DFT results

crystal, space group, method, result
Bi2Sn2Se5, "P-3m1, no. 164", r2SCAN+rVV10, average electron effective mass 0.22 m₀
Ba3Pa2O5N2, "I4/mmm, no. 139", HSE06 hybrid DFT, calculated band gap 3.35 eV
Mg2Pd5Sn, "Pbam, no. 55", r2SCAN meta-GGA, density of states at the Fermi level 0.20 per eV per atom
LaCo4Ge4, "I4/m, no. 87", r2SCAN meta-GGA, magnetic moment 0.00 μB/atom